formula  space group  case  theory  remark  total magnetization of the cell [Bohr magnetons]  highest spin magnetic moment among all atomic sites [Bohr magnetons]
MgSnO3  R3m  Al substituting for Sn, under +2% of biaxial strain in the (0001) plane (on the ordered crystal's own axes), 1 in 7  rev-vdW-DF2  -  1  0.157
GaInO3  R3c  Pb substituting for In, 25% Pb  PBEsol  doubtful: the moment doesn't fit the electron count, so bands are partly filled on this k-mesh  0.873  0.189
Hf3ZrO8  Pmm2  N substituting for O (site 3 of 6), 12.5% N  PBE  doubtful: the moment doesn't fit the electron count, so bands are partly filled on this k-mesh  0.619  0.270
AlKSeTe  Fmmm  Pb substitutional on Al ($\mathrm{Pb_{Al}}$), on 1 of 8 sublattice sites  BLYP  doubtful  0.126  0.013